Ni8RuPt2 (space group P-1), 99Ru Mössbauer parameters by r2SCAN -> Ru Mössbauer isomer shift with respect to ruthenium metal -0.13 mm/s, Ru quadrupole interaction eQV_zz -0.16 mm/s, zz component of the Ru electric-field-gradient tensor in its principal axis system -2.06 ×10²¹ V/m², η of the EFG at Ru 0.81
SrRu2Sn3 (space group Cmcm), 99Ru Mössbauer parameters by r2SCAN -> Ru Mössbauer isomer shift with respect to ruthenium metal -0.65 mm/s, Ru quadrupole interaction eQV_zz 0.23 mm/s, zz component of the Ru electric-field-gradient tensor in its principal axis system 2.96 ×10²¹ V/m², η of the EFG at Ru 0.89
TaNbRuRh (space group I-4m2), 99Ru Mössbauer parameters by r2SCAN -> Ru Mössbauer isomer shift with respect to ruthenium metal 0.06 mm/s, Ru quadrupole interaction eQV_zz 0.20 mm/s, zz component of the Ru electric-field-gradient tensor in its principal axis system 2.61 ×10²¹ V/m², η of the EFG at Ru 0.00
La6RuBr10 (space group P-1), 99Ru Mössbauer parameters by r²SCAN+rVV10 -> Ru Mössbauer isomer shift with respect to ruthenium metal 0.47 mm/s, Ru quadrupole interaction eQV_zz 2.62 mm/s, zz component of the Ru electric-field-gradient tensor in its principal axis system 33.9 ×10²¹ V/m², η of the EFG at Ru 0.07
TaRu3 (space group Pm-3m), 99Ru Mössbauer parameters by r2SCAN -> Ru Mössbauer isomer shift with respect to ruthenium metal 0.04 mm/s, Ru quadrupole interaction eQV_zz -0.01 mm/s, zz component of the Ru electric-field-gradient tensor in its principal axis system -0.165 ×10²¹ V/m², η of the EFG at Ru 0.00
Ba2Ru2Ge2C (space group C2/m), 99Ru Mössbauer parameters by r2SCAN -> Ru Mössbauer isomer shift with respect to ruthenium metal -0.15 mm/s, Ru quadrupole interaction eQV_zz 0.30 mm/s, zz component of the Ru electric-field-gradient tensor in its principal axis system 3.87 ×10²¹ V/m², η of the EFG at Ru 0.86
LiURuO6 (space group P-31c), 99Ru Mössbauer parameters by r2SCAN -> Ru Mössbauer isomer shift with respect to ruthenium metal 0.06 mm/s, Ru quadrupole interaction eQV_zz -0.07 mm/s, zz component of the Ru electric-field-gradient tensor in its principal axis system -0.87 ×10²¹ V/m², η of the EFG at Ru 0.00
La6Ru2PdBr3 (space group C2/m), 99Ru Mössbauer parameters by r²SCAN+rVV10 -> Ru Mössbauer isomer shift with respect to ruthenium metal 0.52 mm/s, Ru quadrupole interaction eQV_zz -0.57 mm/s, zz component of the Ru electric-field-gradient tensor in its principal axis system -7.35 ×10²¹ V/m², η of the EFG at Ru 0.80
Ca2La3Ru (space group Immm), 99Ru Mössbauer spectrum by r2SCAN -> Ru Mössbauer isomer shift with respect to ruthenium metal 0.36 mm/s, Ru quadrupole interaction eQV_zz 0.10 mm/s, zz component of the Ru electric-field-gradient tensor in its principal axis system 1.31 ×10²¹ V/m², η of the EFG at Ru 0.00
NiRu2Ir3 (space group C2/m), 99Ru Mössbauer spectrum by r2SCAN -> Ru Mössbauer isomer shift with respect to ruthenium metal -0.11 mm/s, Ru quadrupole interaction eQV_zz -0.23 mm/s, zz component of the Ru electric-field-gradient tensor in its principal axis system -2.97 ×10²¹ V/m², η of the EFG at Ru 0.33
RuPt4 (space group R-3m), 99Ru Mössbauer parameters by r2SCAN -> Ru Mössbauer isomer shift with respect to ruthenium metal -0.20 mm/s, Ru quadrupole interaction eQV_zz 0.13 mm/s, zz component of the Ru electric-field-gradient tensor in its principal axis system 1.73 ×10²¹ V/m², η of the EFG at Ru 0.00
Sc5Mg2RuRh2 (space group P4/mbm), 99Ru Mössbauer spectrum by r2SCAN -> Ru Mössbauer isomer shift with respect to ruthenium metal 0.16 mm/s, Ru quadrupole interaction eQV_zz -0.71 mm/s, zz component of the Ru electric-field-gradient tensor in its principal axis system -9.11 ×10²¹ V/m², η of the EFG at Ru 0.00
Tl6RuO6 (space group R-3), 99Ru Mössbauer parameters by r2SCAN -> Ru Mössbauer isomer shift with respect to ruthenium metal 0.13 mm/s, Ru quadrupole interaction eQV_zz 0.08 mm/s, zz component of the Ru electric-field-gradient tensor in its principal axis system 1.09 ×10²¹ V/m², η of the EFG at Ru 0.00
Heusler Ru2NbGa (space group Fm-3m), 99Ru Mössbauer spectrum by r2SCAN -> Ru Mössbauer isomer shift with respect to ruthenium metal -0.38 mm/s, Ru quadrupole interaction eQV_zz 0.00 mm/s
BaRuIrP2 (space group I-4m2), 99Ru Mössbauer spectrum by r2SCAN -> Ru Mössbauer isomer shift with respect to ruthenium metal -0.44 mm/s, Ru quadrupole interaction eQV_zz 0.11 mm/s, zz component of the Ru electric-field-gradient tensor in its principal axis system 1.42 ×10²¹ V/m², η of the EFG at Ru 0.00
La3RuCu (space group C2/m), 99Ru Mössbauer parameters by r2SCAN -> Ru Mössbauer isomer shift with respect to ruthenium metal 0.10 mm/s, Ru quadrupole interaction eQV_zz 0.89 mm/s, zz component of the Ru electric-field-gradient tensor in its principal axis system 11.5 ×10²¹ V/m², η of the EFG at Ru 0.41
RuPdAl2 (space group P4/mmm), 99Ru Mössbauer parameters by r2SCAN -> Ru Mössbauer isomer shift with respect to ruthenium metal -0.53 mm/s, Ru quadrupole interaction eQV_zz 0.00 mm/s, zz component of the Ru electric-field-gradient tensor in its principal axis system 0.011 ×10²¹ V/m², η of the EFG at Ru 0.00
TaVCrRu (space group F-43m), 99Ru Mössbauer parameters by r2SCAN -> Ru Mössbauer isomer shift with respect to ruthenium metal 0.21 mm/s, Ru quadrupole interaction eQV_zz 0.00 mm/s
CaMg2Ru (space group Cmcm), 99Ru Mössbauer parameters by r2SCAN -> Ru Mössbauer isomer shift with respect to ruthenium metal -0.16 mm/s, Ru quadrupole interaction eQV_zz -0.23 mm/s, zz component of the Ru electric-field-gradient tensor in its principal axis system -2.96 ×10²¹ V/m², η of the EFG at Ru 0.85
Ta4RuRh5 (space group P-1), 99Ru Mössbauer spectrum by r2SCAN -> Ru Mössbauer isomer shift with respect to ruthenium metal 0.01 mm/s, Ru quadrupole interaction eQV_zz 0.28 mm/s, zz component of the Ru electric-field-gradient tensor in its principal axis system 3.61 ×10²¹ V/m², η of the EFG at Ru 0.88
ScTaRuIr (space group F-43m), 99Ru Mössbauer parameters by r2SCAN -> Ru Mössbauer isomer shift with respect to ruthenium metal -0.15 mm/s, Ru quadrupole interaction eQV_zz 0.00 mm/s
Sc6RuPd5 (space group Cmmm), 99Ru Mössbauer parameters by r2SCAN -> Ru Mössbauer isomer shift with respect to ruthenium metal 0.07 mm/s, Ru quadrupole interaction eQV_zz 0.07 mm/s, zz component of the Ru electric-field-gradient tensor in its principal axis system 0.86 ×10²¹ V/m², η of the EFG at Ru 0.21
CaRuIrP2 (space group I-4m2), 99Ru Mössbauer parameters by r2SCAN -> Ru Mössbauer isomer shift with respect to ruthenium metal -0.51 mm/s, Ru quadrupole interaction eQV_zz -0.21 mm/s, zz component of the Ru electric-field-gradient tensor in its principal axis system -2.71 ×10²¹ V/m², η of the EFG at Ru 0.00
CsLiRuF6 (space group P312), 99Ru Mössbauer parameters by r2SCAN -> Ru Mössbauer isomer shift with respect to ruthenium metal -0.33 mm/s, Ru quadrupole interaction eQV_zz -1.96 mm/s, zz component of the Ru electric-field-gradient tensor in its principal axis system -25.3 ×10²¹ V/m², η of the EFG at Ru 0.00